Calculated properties

[r2SCAN meta-GGA] Co2RbSe3 (Cmcm, #63): heat of formation = -0.6 eV atom⁻¹
[HSE06 hybrid DFT] Al2Te2IBr (Cm, #8): calculated electronic band gap = 2.6 eV
[r2SCAN meta-GGA] AlZr5Sb3 (P63/mcm, #193): 450 nm reflectance = 45 %, 550 nm reflectance = 51 %, 633 nm reflectance = 55 %, 650 nm reflectance = 56 %
[r2SCAN+rVV10] Si2O3(OH)2 (C2): ΔE_hull = 33 meV per atom, cohesive energy per atom = 5.53 eV atom⁻¹, density ρ = 2.10 g/cm3; vs observed: Si2O3(OH)2 (monoclinic, P2/c): density = 2.06 g/cm³
[r2SCAN meta-GGA] UVSe3 (Pnma): mean U Bader volume = 20.4 Å³, mean V Bader volume = 11.4 Å³, mean Se Bader volume = 27.1 Å³
[r2SCAN meta-GGA] PtRh3La2Si4 (P-4m2, #115): EFG V_zz (La) = 5.04 ×10²¹ V/m², (V_xx − V_yy)/V_zz at the La site = 0.03, magnitude of the La quadrupole coupling constant = 25.1 MHz, max. NQR freq. (La) = 5.38 MHz
[r2SCAN+U shifted to the HSE06 gap] Na2CeCO7P (P21/m, #11): refractive index n along [010] at λ = 589 nm = 1.52, refractive index along the a axis at 589 nm = 1.57, refractive index at 589 nm for light polarized along c = 1.59
[r2SCAN meta-GGA] AcH(CN2) (Cmcm): effective mass of holes in the a direction = 0.98 mₑ, hole effective mass along b = 1.8 mₑ, hole effective mass along the c axis = 2.3 mₑ